{"compound": "Cu6Au2Ga", "space_group": "C2/m", "method": "r2SCAN", "interband imaginary permittivity ε″ at 0.5 eV": 108, "interband imaginary permittivity ε″ at 0.75 eV": 67, "interband imaginary permittivity ε″ at 1 eV": 40, "interband imaginary permittivity ε″ at 1.25 eV": 29, "interband imaginary permittivity ε″ at 1.5 eV": 20, "interband imaginary permittivity ε″ at 2 eV": 12}
{"compound": "Ca2Pd3Al5", "space_group": "Ibam", "method": "r2SCAN", "interband imaginary permittivity ε″ at 0.5 eV": 74, "interband imaginary permittivity ε″ at 0.75 eV": 51, "interband imaginary permittivity ε″ at 1 eV": 41, "interband imaginary permittivity ε″ at 1.25 eV": 30, "interband imaginary permittivity ε″ at 1.5 eV": 25, "interband imaginary permittivity ε″ at 2 eV": 13}
{"compound": "Mg2Si2AsP3", "space_group": "C2", "method": "r2SCAN", "V_zz at the As nucleus [×10²¹ V/m²]": -16.9, "asymmetry parameter η of the As EFG tensor": 0.87, "As quadrupolar coupling constant C_Q (absolute value) [MHz]": 127, "position of the highest-frequency peak in the arsenic NQR spectrum [MHz]": 71.0}
{"compound": "MgSb4Se7", "space_group": "C2/m", "method": "r²SCAN+rVV10", "conduction-band density-of-states effective mass [m0]": 0.18, "effective density of states for electrons at T = 300 K [cm^-3]": 1.9e+18, "energy separation between the two lowest conduction bands [eV]": 0.32, "hole effective mass m_h* [m0]": 0.46, "density of states effective mass of holes [m0]": 0.61, "effective density of states in the valence band at 300 K [cm^-3]": 1.2e+19}
{"compound": "ScNi5Si2", "space_group": "Immm", "method": "r2SCAN", "minimum Ni–Si interatomic distance [angstrom]": 2.22, "minimum Sc–Si interatomic distance [angstrom]": 2.80}
{"compound": "Y2RhCu2", "space_group": "C2/m", "method": "r2SCAN", "elastic shear modulus [GPa]": 25.8, "modulus of elasticity [GPa]": 70.4, "Poisson ratio": 0.36, "density [g/cm³]": 6.90, "bulk modulus (K) [GPa]": 85.5, "Ranganathan–Ostoja-Starzewski anisotropy index": 1.2}
{"compound": "Tl8HgO4", "space_group": "C2/m", "method": "r²SCAN+rVV10", "computed energy gap including spin-orbit interaction [eV]": 0.00}
{"compound": "Cr2FeIr6", "space_group": "Fmmm", "method": "r2SCAN", "average Bader volume of Cr [Å^3]": 9.1, "average Bader volume of Fe [Å^3]": 9.8, "average Bader volume of Ir [Å^3]": 15.8}
{"compound": "Rb3PaO4", "space_group": "P2/c", "method": "r2SCAN", "effective hole mass m_h parallel to [101] [m0]": 2.3, "m_h* (∥ b) [m0]": 2.7, "m_h* at 6° from [10−1] [m0]": 7.1}
{"compound": "FrRb3I4", "space_group": "Cmmm", "method": "r²SCAN+rVV10", "computed E_gap [eV]": 4.26}
{"compound": "LaPtCuSn2", "space_group": "P4/nmm", "method": "r2SCAN", "Fermi-level DOS including spin-orbit effects [per eV per atom]": 0.39}
{"compound": "Ta5Ru6Sn", "space_group": "P2/m", "method": "r2SCAN", "minimum Ta–Ru interatomic distance [angstrom]": 2.67, "minimum Ru–Sn interatomic distance [angstrom]": 2.69}